[PET-OMat-S (machine-learned potential)] trigonal K₆OTe₂ (space group P-3m1): shear modulus (Hill average) = 10.05 GPa, Young's modulus (Hill average) = 24.90 GPa, elastic constant C11 = 30.40 GPa, elastic constant C12 = 7.59 GPa, elastic constant C13 = 10.04 GPa, elastic constant C33 = 26.94 GPa